Calculated properties

We ran LDA on substitutional Ag on the Cu site (Ag(Cu)) in Pt₄Cu₂Al₉ (P1̄) (1 in 4) and found that its DOS near EF (about ±0.4 eV) is 0.215 states/eV per atom. We ran PET-MAD-S 1.6 (machine-learned potential) on substitutional Cd on the In site (Cd(In)) in Mg₄Pt₂InAl (P6̄m2) (1 in 4) and found that its substitution energy is 0.48 eV.